DFT results

With r2SCAN, we obtain for Ga5FeHf (P4/mmm) a mean Bader charge (Hf) of 1.38 e, a mean Bader charge (Fe) of -0.25 e and a mean Bader charge (Ga) of -0.23 e.
Calculations on epsilon-diiron carbide (P-31m) with r2SCAN yield a mean Bader charge (Fe) of 0.64 e and a mean Bader charge (C) of -1.29 e.
With r2SCAN, we obtain for Ga5Pd2Sc4 (P2/m) a mean Bader charge (Sc) of 1.52 e, a mean Bader charge (Pd) of -1.31 e and a mean Bader charge (Ga) of -0.69 e.
Calculations on Pb2TiO7Se2ClF (P2_1) with r2SCAN yield a mean Bader charge (Pb) of 1.50 e, a mean Bader charge (Ti) of 2.39 e, a mean Bader charge (Se) of 2.07 e, a mean Bader charge (Cl) of -0.70 e, a mean Bader charge (O) of -1.15 e and a mean Bader charge (F) of -0.75 e.
With r2SCAN, we obtain for Pd2CoSe2 (Ibam) a mean Bader charge (Co) of 0.37 e, a mean Bader charge (Pd) of 0.10 e and a mean Bader charge (Se) of -0.28 e.
Calculations on Cu5AgAu4 (P4/mmm) with r2SCAN yield a mean Bader charge (Cu) of 0.31 e, a mean Bader charge (Ag) of -0.11 e and a mean Bader charge (Au) of -0.36 e.
Calculations on Co6Ni5Rh (Cmmm) with r2SCAN yield a mean Bader charge (Co) of 0.18 e, a mean Bader charge (Ni) of -0.12 e and a mean Bader charge (Rh) of -0.47 e.
With r2SCAN, we obtain for La3Ag9Au2 (Immm) a mean Bader charge (La) of 1.60 e, a mean Bader charge (Ag) of -0.37 e and a mean Bader charge (Au) of -0.75 e.
With r2SCAN, we obtain for La5Sn2Sb (I4/mcm) a mean Bader charge (La) of 1.07 e, a mean Bader charge (Sn) of -1.72 e and a mean Bader charge (Sb) of -1.88 e.
With r2SCAN+rVV10, we obtain for ReP2H8Br6 (Fm-3m) a mean Bader charge (Re) of 1.50 e, a mean Bader charge (P) of 2.62 e, a mean Bader charge (H) of -0.46 e and a mean Bader charge (Br) of -0.51 e.
Calculations on BHSe (C2/m) with r2SCAN+rVV10 yield a mean Bader charge (B) of 1.27 e, a mean Bader charge (H) of -0.64 e and a mean Bader charge (Se) of -0.63 e.
With r2SCAN, we obtain for WZr4C5 (R-3m) a mean Bader charge (Zr) of 2.00 e, a mean Bader charge (W) of 1.66 e and a mean Bader charge (C) of -1.93 e.
With r2SCAN, we obtain for YRhIn (Pnma) a mean Bader charge (Y) of 1.66 e, a mean Bader charge (Rh) of -1.58 e and a mean Bader charge (In) of -0.08 e.
With r2SCAN, we obtain for CrB-type niobium monoboride a mean Bader charge (Nb) of 1.08 e and a mean Bader charge (B) of -1.08 e.
Calculations on Cu14IrNi (Amm2) with r2SCAN yield a mean Bader charge (Ni) of 0.02 e, a mean Bader charge (Ir) of -0.68 e and a mean Bader charge (Cu) of 0.05 e.
With r2SCAN, we obtain for ZnCa2Sr (Pnma) a mean Bader charge (Sr) of 1.07 e, a mean Bader charge (Ca) of 0.86 e and a mean Bader charge (Zn) of -2.79 e.